compound & symmetry & method & remark & formation energy from the elements [eV per atom] & experiment \\
\hline
Pd2TeSe3 & P21 & MACE-MPA-0 (machine-learned potential) & - & -0.29 & - \\
Ge₂BiSb₃Te₈ & Pm & rev-vdW-DF2 & - & -0.13 & - \\
scrutinyite-type SnO₂ & - & PBE+D3 & doubtful: it includes the strain energy of another functional's geometry & -1.47 & SnO2 (rutile, P42/mnm): formation enthalpy = -138.8 kcal/mol, or -2.006 eV/atom \\
KCuBi₂O₆ & R32 & SevenNet-l3i5 (machine-learned potential) & - & -0.83 & - \\